Sm6NiBr10 (P-1) by r2SCAN+rVV10 -> n-type DOS effective mass 0.98 mₑ, effective density of states for electrons at T = 300 K 2.5e+19 cm^-3, energy of the next conduction band above the lowest one 0.12 eV, hole effective mass mp* 1.6 mₑ, valence band DOS mass 2.2 mₑ, effective density of states for holes at T = 300 K 8.4e+19 cm^-3
KRbSe2 (P-62m, no. 189) by r2SCAN+rVV10 -> NN Se–Se separation 2.39 Å, minimum rubidium–selenium bond distance d_min 3.36 Å, minimum potassium–selenium bond distance d_min 3.40 Å